Calculated properties

Calculations on B diffusion in bulk hcp Ru with DFT-PBEsol (remark: the same calculation in r2SCAN missed its lab check) yield an activation energy for interstitial B migration of 1.81 eV.

Calculations on B diffusion along the coincidence interface of Ru(0001) with Si-terminated 3C-SiC(111) (surface cell ratio 4:3, misorientation 30°, ε1 = 1.4% and ε2 = 1.4% in SiC) with DFT-r2SCAN (remark: this method missed its lab check; an idealized interface) yield a boron interstitial migration energy in the [2-1-10] direction of 2.15 eV and a boron interstitial migration energy in the [01-10] direction of 2.15 eV.

Calculations on B migration in bulk Ir with DFT-PBEsol (remark: the same calculation in r2SCAN missed its lab check) yield an activation energy for interstitial B migration of 2.50 eV.

With DFT-r2SCAN, we obtain for B diffusion along the Σ5 (310)[001] symmetric tilt grain boundary in fcc Rh (remark: this method missed its lab check) a boron interstitial migration energy in the [001] direction of 1.12 eV and a boron interstitial migration energy in the [1-30] direction of 0.96 eV.